Calculated properties

ωB97M-V//ωB97X-D3(BJ) predicts that gaseous ZnMe(PMe3) (name: methyl(trimethylphosphine)zinc) (remark: not checked against measurements) has an adiabatic electron affinity (the anion is in loosely held pieces) of 0.76 eV. PBE0-D3(BJ)//ωB97X-D3(BJ) predicts that gaseous HfI3 (name: hafnium triiodide) (remark: not checked against measurements; a ground state's spin is unsure) has an adiabatic electron affinity of 1.39 eV.